First-principles data

| crystal | space group | case | functional | remark | result |
|---|---|---|---|---|---|
| Bi at the Se site of monolayer SnSe in its puckered, phosphorene-type phase (free-standing) | - | - | r²SCAN+rVV10 + spin-orbit coupling | such values missed their lab check | ε(0/+) − Ev 0.22 eV; Ec − ε(0/+) 1.08 eV; position of the +1/0 defect transition level relative to E_vac -4.42 eV; ε(−/0) − Ev 0.58 eV; Ec − ε(−/0) 0.72 eV; position of the 0/-1 defect transition level relative to E_vac -4.07 eV |
| InGaZnO4 (indium gallium zinc oxide) | P2/m | oxygen-hydrogen pair (O(i)–H(i)), with its cations ordered, in its lowest form at each charge | HSE06 | the pair may not be bound; not checked against measurements | ε(+/2+) − Ev 0.53 eV; pressure coefficient of the (+2/+1) transition level relative to the valence band maximum -45 meV/GPa; pressure coefficient of the (+2/+1) transition level relative to the conduction band, as depth below the CBM 68 meV/GPa |
| anosovite-type N5Ta3 | - | interstitial tungsten | r²SCAN with HSE06 band edges | a lower state may be missing; spin-orbit coupling matters here, and is left out; less sure for a partly filled d or f shell; a charge may not be stable | ε(3+/4+) − Ev 1.49 eV; Ec − ε(3+/4+) 0.78 eV; ε(2+/3+) − Ev 1.49 eV; Ec − ε(2+/3+) 0.78 eV |
| tetragonal BaO3Ti | P4mm | interstitial phosphorus | r²SCAN with HSE06 band edges | the perfect host is probably unstable at 0 K; a lower state may be missing; an unsure finite-size correction; the host's gap is unsure | ε(3+/5+) − Ev 1.80 eV; Ec − ε(3+/5+) 1.51 eV |